DFT results

Crystal, Case, Functional, Remark, Result
In-Zn-O in the amorphous phase (In:Zn at. ratio 5:1), O atom (of those within 4 Å) whose 1s level changes most at an O vacancy holding one H (charge -1; with two electrons trapped on metals), LAK on r2SCAN geometries, such values missed their lab check; a learned potential made the glass; most sites may ionize in a larger cell; some sites aren't minima in HSE06; most sites are probably less stable than at charge +1, mean abs(C_Q) of ¹⁷O over 13 sites 2.83 MHz; smallest absolute ¹⁷O NQCC (C_Q) of 13 oxygen sites 0.71 MHz; 13-site maximum of the magnitude of C_Q = eQV_zz/h for O-17 4.99 MHz; 1σ width of the distribution of oxygen-17 quadrupolar coupling (C_Q) magnitudes over 13 sites 1.13 MHz; ⟨abs(C_Q)⟩ of ¹⁷O over 4 sites bonded to 3 In 3.52 MHz; ⟨abs(C_Q)⟩ of ¹⁷O over 7 sites bonded to 4 In 2.42 MHz
a-In–Ga–Zn–O with cation ratio In:Ga:Zn = 1:3:2, hydroxyl's O at interstitial H (charge -1; with two electrons trapped on metals), HSE06 on r2SCAN geometries, such values missed their lab check; a learned potential made the glass; some sites may ionize in a larger cell; some sites include a lasting rearrangement of the glass; most sites are probably less stable than at charge +1, "mean abs(C_Q) of ¹⁷O over 33 sites 5.98 MHz; smallest absolute ¹⁷O NQCC (C_Q) of 33 oxygen sites 2.19 MHz; 33-site maximum of the magnitude of C_Q = eQV_zz/h for O-17 7.87 MHz; 1σ width of the distribution of oxygen-17 quadrupolar coupling (C_Q) magnitudes over 33 sites 1.13 MHz; mean absolute ¹⁷O NQCC (C_Q) for the 8 sites with a first coordination shell of 1 Ga and 1 Zn 6.56 MHz; average of abs(C_Q) for oxygen-17 over the 7 sites where it is bound to 1 In, 1 Ga and 1 Zn 5.53 MHz"
a-In–Ga–Zn–O with cation ratio In:Ga:Zn = 2:1:3, hydroxyl's O at interstitial H (charge +1), LAK on r2SCAN geometries, such values missed their lab check; a learned potential made the glass; some sites include a lasting rearrangement of the glass, "average of abs(C_Q) for oxygen-17 over the 5 sites where it is bound to 1 In, 1 Ga and 1 Zn 5.73 MHz; mean absolute ¹⁷O NQCC (C_Q) for the 5 sites with a first coordination shell of 1 In and 2 Zn 4.92 MHz; ⟨abs(C_Q)⟩ of ¹⁷O over 5 sites bonded to 3 Zn 4.99 MHz"
a-In–Ga–Zn–O with cation ratio In:Ga:Zn = 3:1:2, O atom (of those within 4 Å) whose 1s level changes most at an O vacancy holding one H (charge +1), LAK on r2SCAN geometries, such values missed their lab check; a learned potential made the glass; some sites aren't minima in HSE06; some sites include a lasting rearrangement of the glass, mean abs(C_Q) of ¹⁷O over 21 sites 3.66 MHz; smallest absolute ¹⁷O NQCC (C_Q) of 21 oxygen sites 1.16 MHz; 21-site maximum of the magnitude of C_Q = eQV_zz/h for O-17 5.20 MHz; 1σ width of the distribution of oxygen-17 quadrupolar coupling (C_Q) magnitudes over 21 sites 1.00 MHz
amorphous In-Ga-Zn oxide (In:Ga:Zn = 10:1:1), O atom (of those within 4 Å) whose 1s level changes most at an O vacancy holding one H (charge -1; with two electrons trapped on metals), r2SCAN, such values missed their lab check; a learned potential made the glass; most sites may ionize in a larger cell; some sites aren't minima in HSE06; some sites include a lasting rearrangement of the glass; most sites are probably less stable than at charge +1, mean abs(C_Q) of ¹⁷O over 23 sites 3.62 MHz; smallest absolute ¹⁷O NQCC (C_Q) of 23 oxygen sites 0.68 MHz; 23-site maximum of the magnitude of C_Q = eQV_zz/h for O-17 6.28 MHz; 1σ width of the distribution of oxygen-17 quadrupolar coupling (C_Q) magnitudes over 23 sites 1.60 MHz; mean absolute ¹⁷O NQCC (C_Q) for the 4 sites with a first coordination shell of 2 In and 1 Ga 5.03 MHz; mean absolute ¹⁷O NQCC (C_Q) for the 4 sites with a first coordination shell of 2 In and 1 Zn 4.41 MHz
amorphous Ga-Zn oxide (Ga:Zn = 5:1), O atom (of those within 4 Å) whose 1s level changes most at an O vacancy holding one H (charge +1), LAK on r2SCAN geometries, such values missed their lab check; a learned potential made the glass; some sites include a lasting rearrangement of the glass, mean abs(C_Q) of ¹⁷O over 24 sites 4.77 MHz; smallest absolute ¹⁷O NQCC (C_Q) of 24 oxygen sites 2.75 MHz; 24-site maximum of the magnitude of C_Q = eQV_zz/h for O-17 6.49 MHz; 1σ width of the distribution of oxygen-17 quadrupolar coupling (C_Q) magnitudes over 24 sites 0.90 MHz; mean absolute ¹⁷O NQCC (C_Q) for the 9 sites with a first coordination shell of 2 Ga and 1 Zn 4.74 MHz; ⟨abs(C_Q)⟩ of ¹⁷O over 12 sites bonded to 3 Ga 5.02 MHz
Ga-Zn-O in the amorphous phase (Ga:Zn at. ratio 1:2), O atom (of those within 4 Å) whose 1s level changes most at an O vacancy (charge +2), LAK on r2SCAN geometries, such values missed their lab check; a learned potential made the glass; most sites include a lasting rearrangement of the glass, mean absolute ¹⁷O NQCC (C_Q) for the 6 sites with a first coordination shell of 1 Ga and 2 Zn 4.62 MHz; mean absolute ¹⁷O NQCC (C_Q) for the 10 sites with a first coordination shell of 1 Ga and 3 Zn 3.01 MHz
a-In–Ga–Zn–O with cation ratio In:Ga:Zn = 1:4:1, O atom (of those within 4 Å) whose 1s level changes most at interstitial H (charge -1), HSE06 on r2SCAN geometries, such values missed their lab check; a learned potential made the glass; some sites include a lasting rearrangement of the glass; most sites probably have a lower form, mean abs(C_Q) of ¹⁷O over 32 sites 4.64 MHz; smallest absolute ¹⁷O NQCC (C_Q) of 32 oxygen sites 1.94 MHz; 32-site maximum of the magnitude of C_Q = eQV_zz/h for O-17 6.52 MHz; 1σ width of the distribution of oxygen-17 quadrupolar coupling (C_Q) magnitudes over 32 sites 1.22 MHz; mean absolute ¹⁷O NQCC (C_Q) for the 6 sites with a first coordination shell of 2 Ga and 1 Zn 5.29 MHz; ⟨abs(C_Q)⟩ of ¹⁷O over 4 sites bonded to 3 Ga 5.30 MHz